| formula | symmetry | method | remark | elastic Debye temperature [K] | experiment |
|---|---|---|---|---|---|
| Sr5CdO6 | C2/m, no. 12 | DFT (PBEsol) | - | 399.6 | - |
| Cd4HgS4Se | R3m, no. 160 | DFT (PBEsol) | - | 197.7 | - |
| GaTaO4 | F-43m, no. 216 | r2SCAN meta-GGA | - | 270.2 | - |
| V3Ru2Ir | C2/m | DFT (PBEsol) | - | 364.5 | - |
| SrPtAs2 | P2/m | DFT (PBEsol) | - | 230.0 | - |
| TiY3N4 | Pm | HSE06 hybrid DFT | - | 438.9 | - |
| ZrTiN2O | C2/m, no. 12 | MACE-MPA-0 (machine-learned potential) | - | 576.4 | - |
| TeO2 | Fdd2, no. 43 | DFT (PBEsol) | doubtful: it relaxed to a cell whose proportions differ from the given one's by over 8% | 248.7 | TeO2 (tetragonal, P41212): Debye temperature 232 K (single crystal, from elastic constants extrapolated to 0 K, ultrasonic elastic constants) |
| AgNi3AuSn | R3m | PET-OMat-S (machine-learned potential) | - | 205.2 | - |
| Ag3WO3F3 | R3, no. 146 | HSE06 hybrid DFT | - | 149.6 | - |
| La2O3 | R-3c | PET-OMAD-S (machine-learned potential) | - | 260.1 | La2O3 (P-3m1): Debye temperature 433 K |
| BaCuAgSnS3Se | P1, no. 1 | PET-MAD-S 1.6 (machine-learned potential) | - | 209.0 | - |
| Nb4Ru | R-3m, no. 166 | DFT (PBEsol) | - | 383.7 | Nb0.8Ru0.2 (alloy, Im-3m): Debye temperature 330 K |
| Rb2MgGeO4 | I-4, no. 82 | DFT (PBEsol) | - | 314.6 | - |
| SrPH | R3m, no. 160 | PBEsol+D3 | - | 339.9 | - |
| Cd4S2SeTe | I-4, no. 82 | DFT-LDA | - | 196.2 | - |
| ordered MgS0.8Se0.2 | I4/mmm, no. 139 | DFT (PBEsol) | - | 520.8 | - |
| HfPtO4 | I41md, no. 109 | DFT (PBEsol) | - | 410.7 | - |
| In4NPAs2 | R3m, no. 160 | HSE06 hybrid DFT | - | 261.1 | - |
| Si4GeSn3 | Amm2 | DFT (PBEsol) | - | 323.2 | - |
| Ca2MgSe3 | P-3m1 | DFT (PBEsol) | - | 340.4 | - |
| Li2CaZnSb2 | P-4m2 | DFT (PBEsol) | - | 228.2 | - |
| Hf2MoNi | P4/mmm, no. 123 | DFT (PBEsol) | - | 287.4 | - |
| V2Pd | Fmmm, no. 69 | PET-OMat-S (machine-learned potential) | - | 359.4 | - |
| HfZrMoIr | F-43m | BEEF-vdW | - | 322.1 | - |
| Zn4SSe2Te | I-42m, no. 121 | DFT (PBEsol) | - | 274.1 | - |
| LaAgOSe | P4/nmm, no. 129 | DFT (PBEsol) | - | 282.5 | - |
| LaCdAsO | P4/nmm, no. 129 | DFT (PBEsol) | - | 285.6 | - |
| LiScSeTe | R3m, no. 160 | DFT (PBEsol) | - | 284.0 | - |
| La2CF2 | P-3m1, no. 164 | DFT (PBEsol) | - | 360.4 | - |
| Pd4Ge | Cmmm | HSE06 hybrid DFT | - | 296.9 | - |
| LiRhS2 | P-3m1 | DFT (PBEsol) | - | 393.7 | - |